crystal; space group; case; functional; remark; result
manganese arsenide (MnAs); Pnma, orthorhombic; (001) face, slab thickness = 8.9 Å; AM05; doubtful: it includes the strain energy of another functional's geometry; specific surface energy 1.62 J m-2
In3AlO6; R3; neutral In vacancy (site 2 of 3), 40-atom cell; DFT (PBEsol); -; "average displacement of first-nearest-neighbor atoms away from the defect site 0.169 Å; maximum host-atom displacement 0.353 Å"
ordered W₀.₅Mo₀.₅N; I4mm, tetragonal; (110) face, slab thickness = 6.0 Å; DFT (PBE); -; calculated band gap 0.00 eV
AgK₂SbCl₆; Fm-3m, cubic; -; DFT (PBEsol); doubtful: it includes the strain energy of another functional's geometry; formation enthalpy -1.26 eV atom⁻¹